Computed values

We ran r²SCAN+rVV10//rev-vdW-DF2 on O<sub>2</sub> on Cl-precovered Ir(111) (7.8 Cl/nm²) (lateral cell area: 1.03 nm²) (remark: the same calculation in rev-vdW-DF2 missed its lab check on clean surfaces; the layer rearranges into a higher form than its reference, and a lower one may exist; the search may have missed a lower arrangement of the layer) and found that its E<sub>ad</sub> (negative = bound) is -0.76 eV and its coverage-induced change in adsorption energy from the clean surface (positive if weaker) is 0.79 eV.
We ran HSE06-D3//r²SCAN+rVV10 on acetylacetone (enol) adsorbed on α-quartz SiO2(10-10) with 7.6 vicinal silanols per nm² (molecularly adsorbed at 0.76 per nm²) (remark: the same calculation in r2SCAN+rVV10 missed its lab check) and found that its energy of adsorption, negative when adsorption is favorable is -0.77 eV.
We ran HSE06-D3//r²SCAN+rVV10 on N<sub>2</sub>O on the GaN(0001) surface with 3/4 ML OH and 1/4 ML H<sub>2</sub>O on the top Ga atoms (molecularly adsorbed at 0.95 per nm²) (remark: not checked against measurements; the slab has an unscreened polarization field; the surface is metastable, as it has a lower form) and found that its energy of adsorption, negative when adsorption is favorable is -0.25 eV.
We ran r²SCAN+rVV10//rev-vdW-DF2 on H<sub>2</sub>O on Mo(110) with 1.7 preadsorbed C<sub>6</sub>H<sub>6</sub> per nm² (lateral cell area: 1.75 nm²) (remark: the same calculation in rev-vdW-DF2 missed its lab check on clean surfaces) and found that its E<sub>ad</sub> (negative = bound) is -0.72 eV.
We ran optB88-vdW//rev-vdW-DF2 on CH2CCHNCH2 adsorbed on Al/Cu-terminated θ-CuAl2(101) (remark: the same calculation in rev-vdW-DF2 missed its lab check) and found that its E<sub>ad</sub> (negative = bound) is -2.75 eV and its formation energy relative to CH<sub>4</sub>(g), NH<sub>3</sub>(g) and H<sub>2</sub>(g) is 4.68 eV.
When DMATMS adsorption on bare IrO<sub>2</sub>(110) (molecularly adsorbed at 0.83 per nm²) is calculated with vdW-DF2 (remark: the same calculation in r2SCAN+rVV10 missed its lab check; distant slab atoms move, so it may depend on the cell's size; the thin slab distorts; at best metastable, as a reacted form is lower in r2SCAN+rVV10), the energy of adsorption, negative when adsorption is favorable is -1.97 eV.
When ZnEt2 adsorbed on GaAs(100)-(2×2), ending in As-S pairs (molecularly adsorbed at 0.78 per nm²) is calculated with ωB97M-V//r²SCAN+rVV10 (remark: not checked against measurements; at best metastable, as a reacted form is lower in r2SCAN+rVV10), the energy of adsorption, negative when adsorption is favorable is -0.88 eV.
We ran ωB97M-V//r²SCAN+rVV10 on BCl3 adsorbed on Ge(100)-(2×1), with one SH and one H on each dimer, and every SH on the same side of the row (coverage 0.78 per nm², intact) (remark: not checked against measurements) and found that its energy of adsorption, negative when adsorption is favorable is -0.74 eV.